Calculated properties

Within r2SCAN, Nb6FeGa2 (P-62m) is found to have a formation energy per atom of -0.20 eV per atom. Ba4Zn3Ga (Pmm2) was studied in r2SCAN, where its Ba-5d N(E$_{F}$) per eV per Ba atom equals 0.93, its Zn-3d N(E$_{F}$) per eV per Zn atom equals 0.006, its Ga-4s N(E$_{F}$) per eV per Ga atom equals 0.009 and its Ga-4p N(E$_{F}$) per eV per Ga atom equals 0.33. Within r2SCAN+rVV10, triclinic C$_{10}$H$_{14}$MnO$_{9}$ (P-1, triclinic) is found to have an elastic stiffness constant C$_{24}$ of -8.7 GPa, an elastic stiffness constant C$_{25}$ of -0.2 GPa, an elastic stiffness constant C$_{26}$ of -6.9 GPa, an elastic stiffness constant C$_{34}$ of -16.5 GPa, an elastic stiffness constant C$_{35}$ of -19.6 GPa and an elastic stiffness constant C$_{36}$ of 6.3 GPa. Within r2SCAN, trigonal potassium ruthenium indium hydride (KRuInH$_{6}$) (P312, trigonal) is found to have an effective mass of electrons in the (001) plane of 0.76 m0 and a c-axis electron effective mass of 0.94 m0.